Task: estimate the PW91 result for orthorhombic CdMgZn2Te4 (Pmm2, orthorhombic) (uniaxially strained by +3% along [010]).
Answer: theoretical lowest direct bandgap 0.975 eV

Task: estimate the PW91 result for orthorhombic MgGeAs2 (Pna2_1, orthorhombic).
Answer: theoretical lowest direct bandgap 0.740 eV